Simulation summary

[LDA] CuO (space group No. 131), biaxially strained by +3% in the (001) plane: average DOS within approximately ±0.2 eV of the Fermi level = 0.519 states/eV per atom, avg. Fermi velocity vF = 3.198 10⁵ m/s, E_strain = 12.25 meV atom⁻¹, mean biaxial stress (tension positive) = 6.111 GPa